First-principles data

r²SCAN gives interstitial He in KLa3S2F6 in P4mm a He–host binding energy for a single guest atom of -0.08 eV, a relaxation volume Ω_rel of an interstitial helium atom of 1.6 Å^3 and a Δμ_tot of the cell upon incorporation of a single He atom of 0.00 μ_B.

r²SCAN predicts that He_i in LaPd6Y in P4/mmm, #123 has a He–host binding energy for a single guest atom of -2.73 eV, a relaxation volume Ω_rel of an interstitial helium atom of 8.4 Å^3 and a Δμ_tot of the cell upon incorporation of a single He atom of 0.00 μ_B.

r²SCAN gives He_i in Al2Bi2KRu6Ti6 in P-4m2, #115 a He–host binding energy for a single guest atom of -0.64 eV, a relaxation volume Ω_rel of an interstitial helium atom of 13.5 Å^3 and a Δμ_tot of the cell upon incorporation of a single He atom of 0.00 μ_B.

r²SCAN gives He_i in PZr3 in P42/n, #86 a He–host binding energy for a single guest atom of -2.44 eV, a relaxation volume Ω_rel of an interstitial helium atom of 5.2 Å^3 and a Δμ_tot of the cell upon incorporation of a single He atom of 0.00 μ_B.

r²SCAN predicts that interstitial He in Sc8C2N3 in C2/m (remark: in a cell of 13 atoms) has a He–host binding energy for a single guest atom of -1.79 eV and a relaxation volume Ω_rel of an interstitial helium atom of 4.6 Å^3.

r²SCAN predicts that He_i in Al7PtRhTi in I4mm, #107 (remark: in a cell of 20 atoms) has a He–host binding energy for a single guest atom of -1.43 eV and a relaxation volume Ω_rel of an interstitial helium atom of 3.9 Å^3.

r²SCAN gives He_i in η-OZn3Zr3 (remark: in a cell of 28 atoms) a He–host binding energy for a single guest atom of -2.69 eV and a relaxation volume Ω_rel of an interstitial helium atom of 8.9 Å^3.

r²SCAN predicts that He_i in Al9Cu3Pd4 in P-3m1, #164 has a He–host binding energy for a single guest atom of -1.37 eV, a relaxation volume Ω_rel of an interstitial helium atom of 3.9 Å^3 and a Δμ_tot of the cell upon incorporation of a single He atom of 0.00 μ_B.

r²SCAN gives interstitial He in Hf4GaGe in I422 (remark: in a cell of 18 atoms) a He–host binding energy for a single guest atom of -2.41 eV and a relaxation volume Ω_rel of an interstitial helium atom of 4.8 Å^3.

r²SCAN predicts that He_i in AlBi2N2Zr4 in P63/mmc, #194 has a He–host binding energy for a single guest atom of -0.34 eV, a relaxation volume Ω_rel of an interstitial helium atom of 145.1 Å^3 and a Δμ_tot of the cell upon incorporation of a single He atom of 0.00 μ_B.

r²SCAN predicts that He_i in AlNZr3 in Cmcm, #63 has a He–host binding energy for a single guest atom of -2.63 eV, a relaxation volume Ω_rel of an interstitial helium atom of 4.1 Å^3 and a Δμ_tot of the cell upon incorporation of a single He atom of 0.00 μ_B.

r²SCAN gives He_i in AlC2Ti3 MAX phase a He–host binding energy for a single guest atom of -2.43 eV, a relaxation volume Ω_rel of an interstitial helium atom of 5.9 Å^3 and a Δμ_tot of the cell upon incorporation of a single He atom of 0.00 μ_B.

r²SCAN predicts that He_i in Pt12Y3Zr in P4/mmm, #123 (remark: in a cell of 32 atoms) has a He–host binding energy for a single guest atom of -3.78 eV and a relaxation volume Ω_rel of an interstitial helium atom of 8.4 Å^3.

r²SCAN predicts that interstitial He in Zr2(CN2)N2 in P63/mmc has a He–host binding energy for a single guest atom of -0.66 eV, a relaxation volume Ω_rel of an interstitial helium atom of 2.0 Å^3 and a Δμ_tot of the cell upon incorporation of a single He atom of 0.00 μ_B.

r²SCAN predicts that interstitial He in TiNb5C4 in C2/m (remark: in a cell of 20 atoms) has a He–host binding energy for a single guest atom of -3.05 eV and a relaxation volume Ω_rel of an interstitial helium atom of 4.6 Å^3.

r²SCAN predicts that interstitial He in NaSc2Al7C7 in P-6m2 has a He–host binding energy for a single guest atom of -0.91 eV, a relaxation volume Ω_rel of an interstitial helium atom of 4.0 Å^3 and a Δμ_tot of the cell upon incorporation of a single He atom of 0.00 μ_B.

r²SCAN gives He_i in O5TiW in Cc, #9 a He–host binding energy for a single guest atom of -0.35 eV, a relaxation volume Ω_rel of an interstitial helium atom of 11.4 Å^3 and a Δμ_tot of the cell upon incorporation of a single He atom of 0.00 μ_B.

r²SCAN predicts that interstitial He in NaZr8TaC8Bi2 in P3m1 has a He–host binding energy for a single guest atom of -0.76 eV, a relaxation volume Ω_rel of an interstitial helium atom of 3.3 Å^3 and a Δμ_tot of the cell upon incorporation of a single He atom of 0.00 μ_B.

r²SCAN predicts that interstitial He in ZrS in C2/m has a He–host binding energy for a single guest atom of -0.63 eV, a relaxation volume Ω_rel of an interstitial helium atom of 4.5 Å^3 and a Δμ_tot of the cell upon incorporation of a single He atom of 0.00 μ_B.

r²SCAN gives interstitial He in RbTaN2 in Pna21 a He–host binding energy for a single guest atom of -0.63 eV, a relaxation volume Ω_rel of an interstitial helium atom of 6.4 Å^3 and a Δμ_tot of the cell upon incorporation of a single He atom of 0.00 μ_B.

r²SCAN predicts that He_i in AlNY2 in Cmcm, #63 (remark: in a cell of 16 atoms) has a He–host binding energy for a single guest atom of -1.58 eV and a relaxation volume Ω_rel of an interstitial helium atom of 3.5 Å^3.

r²SCAN predicts that He_i in P4Th3 in I-43d, #220 has a He–host binding energy for a single guest atom of -2.07 eV, a relaxation volume Ω_rel of an interstitial helium atom of 4.9 Å^3 and a Δμ_tot of the cell upon incorporation of a single He atom of 0.00 μ_B.

r²SCAN predicts that He_i in NNb3Y2 in P4/nmm, #129 has a He–host binding energy for a single guest atom of -1.35 eV, a relaxation volume Ω_rel of an interstitial helium atom of 9.4 Å^3 and a Δμ_tot of the cell upon incorporation of a single He atom of 0.41 μ_B.

r²SCAN gives He_i in C2GaSc2Ta in P63/mmc, #194 a He–host binding energy for a single guest atom of -1.17 eV, a relaxation volume Ω_rel of an interstitial helium atom of 4.6 Å^3 and a Δμ_tot of the cell upon incorporation of a single He atom of 0.00 μ_B.

r²SCAN gives He_i in ClEu6F13 in P21/m, #11 a He–host binding energy for a single guest atom of -0.56 eV, a relaxation volume Ω_rel of an interstitial helium atom of 6.0 Å^3 and a Δμ_tot of the cell upon incorporation of a single He atom of 0.00 μ_B.

r²SCAN gives interstitial He in Ca5EuMn2N6 in Pm a He–host binding energy for a single guest atom of -0.45 eV, a relaxation volume Ω_rel of an interstitial helium atom of 2.0 Å^3 and a Δμ_tot of the cell upon incorporation of a single He atom of 0.00 μ_B.

r²SCAN predicts that He_i in delafossite AgAlO2 in R-3m, #166 (remark: in a cell of 16 atoms) has a He–host binding energy for a single guest atom of -2.30 eV and a relaxation volume Ω_rel of an interstitial helium atom of 6.0 Å^3.

r²SCAN predicts that interstitial He in Zr8C5 in R-3m has a He–host binding energy for a single guest atom of -2.14 eV, a relaxation volume Ω_rel of an interstitial helium atom of 3.9 Å^3 and a Δμ_tot of the cell upon incorporation of a single He atom of 0.00 μ_B.

r²SCAN predicts that He_i in As6Mg4Rh7 in Im-3m, #229 (remark: in a cell of 17 atoms) has a He–host binding energy for a single guest atom of -2.18 eV and a relaxation volume Ω_rel of an interstitial helium atom of 6.9 Å^3.

r²SCAN gives He_i in GePdTi in F-43m, #216 a He–host binding energy for a single guest atom of -1.34 eV, a relaxation volume Ω_rel of an interstitial helium atom of 3.3 Å^3 and a Δμ_tot of the cell upon incorporation of a single He atom of 0.00 μ_B.

r²SCAN gives interstitial He in Na3Lu5Ag2O10 in R-3m (remark: in a cell of 60 atoms) a He–host binding energy for a single guest atom of -0.89 eV and a relaxation volume Ω_rel of an interstitial helium atom of 2.7 Å^3.

r²SCAN predicts that He_i in LaNi8P24 in Pm-3, #200 has a He–host binding energy for a single guest atom of -0.13 eV, a relaxation volume Ω_rel of an interstitial helium atom of 0.9 Å^3 and a Δμ_tot of the cell upon incorporation of a single He atom of 0.00 μ_B.